Simulation summary

## AlN (wurtzite), Zn content 16.7% and Zr content 16.7% of cation sites, no applied stress, one quasirandom Al32Zn8Zr8N48 supercell, lowest-energy route found for polarity inversion of 48 f.u., path unconstrained
r2SCAN+rVV10 results
remark: not checked against measurements
switching barrier: 71.4 meV per formula unit

## wurtzite-structure Al0.67Sc0.33N with 8.33% of its cation sites occupied by Lu, zero stress, single Al28Sc16Lu4N48 SQS, homogeneous polarization switching via the nonpolar h-BN-like phase
DFT (LDA) results
remark: not checked against measurements
switching barrier: 38.5 meV per formula unit
energy of the reversed state relative to the start, with the dopants left in place: 3.1 meV per formula unit
spontaneous polarization (half the charge switched along c): 98.2 μC/cm²